When an atomically thin sheet of Ni2AsSe2 (two monolayers in the same orientation, selenium above selenium) is calculated with r2SCAN+D3(BJ), the lattice parameter a is 3.564 Å, the avg. NN distance rNN is 2.372 Å, the geometric thickness (center to center of the outermost atoms) is 13.11 Å and the vertical separation of the two layer centers is 8.262 Å.
We ran BEEF-vdW on Ti4CN (Pmma) (superlattice, 2/2 stacking) and found that its density of states within about 0.4 eV of the Fermi energy is 0.646 states/eV per atom.
We ran MACE-MPA-0 (machine-learned potential) on SnAlPd2 (Pmc21) (superlattice, 1/1 stacking) and found that its compression modulus is 96 GPa.
We ran PET-OMat-S (machine-learned potential) on CoCrSi (P63/mmc) and found that its cell volume per atom is 11.4 Å³ per atom.
We ran PBEsol+SOC on FeVMnSi (F-43m) (superlattice, 1/1 stacking) (remark: not the ground state) and found that its magnetic moment is 0.80 Bohr magnetons per atom.
When Au3Cu3Pt2 (P2/m) (superlattice, 1/1 stacking) is calculated with EAM (force field), the cell volume per atom is 14.4 Å³ per atom.
We ran HSE06+D3 on Al2SeSBr2 (Pm) and found that its lowest photon energy hν with α ≥ 10 μm⁻¹ is 5.363 eV, its reflectance at 589 nm is 11.77 %, its refractive index n (λ = 589 nm) is 2.045, its extinction coefficient κ (λ = 589 nm) is 0.000, its refractive index n (λ = 193 nm) is 3.085 and its extinction coefficient κ (λ = 193 nm) is 0.909.
When Mg2SrP2 (I4/mmm) is calculated with PET-MAD-S 1.6 (machine-learned potential), the cell volume per atom is 22.6 Å³ per atom.
We ran OFR2 on Co3PdPt (Imm2) and found that its magnetic moment is 1.21 Bohr magnetons per atom.
We ran DFT (r2SCAN) on Cu2AlGaO4 (P-6m2) (2 + 2 superlattice) and found that its ΔEf is -1.89 eV per atom.
We ran hybrid DFT (HSE06) on HfZrTeSe (Pm) (2 + 2 superlattice) and found that its ΔEf is -1.08 eV per atom.
When Hf2ScP (Cmcm) is calculated with DFT-PBEsol, the cell volume per atom is 18.9 Å³ per atom.
We ran MS-PBEl on PdZrHfMg (P4mm) and found that its density of states within about 0.4 eV of the Fermi energy is 0.569 states/eV per atom.
When Cu3C (R-3c) is calculated with DFT-PBEsol, the ΔEf is 0.62 eV per atom.
We ran DFT (r2SCAN) on ZrPdPtGe2 (I-4m2) and found that its mass per unit volume is 10.42 g/cc, its avg. NN distance rNN is 2.557 Å, its lattice parameter a is 4.062 Å, its unit-cell parameter c is 10.39 Å and its average distance from Ge to its 5 nearest neighbors is 2.453 Å.
When GaAlSe3 (Pmm2) (superlattice, 1/1 stacking) is calculated with DFT-PBEsol, the elastic Debye temperature θD is 239.0 K.